With r2SCAN+rVV10, we obtain for the (0001) surface of FeZr6Br12 [R-3] a WF of 3.59 eV.
With r²SCAN, we obtain for the (10-11) surface of Th2Rh12As7 [P-3] a surface energy γ of 1.39 J m-2.
Calculations on Cu₂SrO₂ [I4₁/amd] with the study of doping limits (r2SCAN, against HSE06's band edges) yield a lowest Fermi level attainable by p-type doping, referenced to the VBM of -0.28 eV and an n-type doping limit below the conduction band minimum of 1.65 eV.
Calculations on a (1 0 2)-oriented surface of chalcopyrite GaAgS₂ with r2SCAN+rVV10 yield a surface energy γ of 0.64 J m-2.